| compound | symmetry | case | functional | remark | result |
|---|---|---|---|---|---|
| Au2Si | Cmc21 | - | TM | - | ΔEf 0.05 eV atom⁻¹ |
| Hg3BeSeTe3 | Pmm2 | - | PBEsol | without LO-TO splitting | maximum zone-center phonon frequency (no LO-TO splitting) 447 1/cm |
| Rb2SrSnS4 | I-42m | - | LDA+SOC | - | conduction-band effective mass 0.32 m_0 |
| Fr2TlInCl6 | Fm-3m | - | PBEsol+SOC | - | lowest optical phonon frequency at Γ (imaginary shown as negative) -25.94 1/cm |
| BaLaCuS2Te | Cmcm | - | r2SCAN | doubtful | harmonic mean of the directional hole effective masses 0.597 m_0 |
| Zn2SSe | P-4m2 | - | r2SCAN | - | structural energy difference relative to the P3m1 form -5.77 meV/atom |
| NiPt5Fe2 | I4/mmm | -2.4% biaxial strain in the (001) plane | EAM (force field) | - | cell volume per atom 13.2 Å^3/atom |
| BaSi2 | P6/mmm | (11-20)-plane biaxial strain: -2% | PBEsol | - | DOS near EF (about ±0.2 eV) 0.552 states/eV per atom; Fermi-surface average of vF 5.385 10⁵ m/s; E_strain 4.660 meV/atom; average in-plane stress (tensile positive) -2.026 GPa |
| LaMoN2 | P4/mmm | - | vdW-DF-C09 | - | cell volume per atom 14.1 Å^3/atom |
| La2YRu3Si6 | C2/m | - | PBEsol | - | DOS near EF (about ±0.4 eV) 0.600 states/eV per atom; polycrystalline shear modulus in the Voigt-Reuss-Hill approximation 40.75 GPa; Hill-averaged Young's modulus 110.8 GPa; maximum phonon frequency at Γ (simulation cell) 369.9 1/cm; ν_VRH 0.359; longitudinal wave velocity of the polycrystalline aggregate 5.420 km s⁻¹ |
| W3MoS3Se5 | P3m1 | at 3 gigapascals | r2SCAN+rVV10 | - | cell volume per atom 18.6 Å^3/atom |
| Ca2HfZrAs4 | P2/m | in the unit cell of Ca2HfZrP4 | PBEsol | without LO-TO splitting | maximum zone-center phonon frequency (no LO-TO splitting) 282 1/cm |
| pyrochlore Lu2V2O7 | - | uniaxial strain ∥ [110]: +1.2% | PBEsol | - | cell volume per atom 10.9 Å^3/atom |
| MoCuNi2 | I4/mmm | - | TM | - | ΔEf 0.09 eV atom⁻¹ |
| In3AlSb2As2 | R3m | - | MN12-SX | - | theoretical energy band gap 0.00 eV |
| SrMgS2O8 | R-3 | - | HISS | without LO-TO splitting | maximum zone-center phonon frequency (no LO-TO splitting) 1248 1/cm |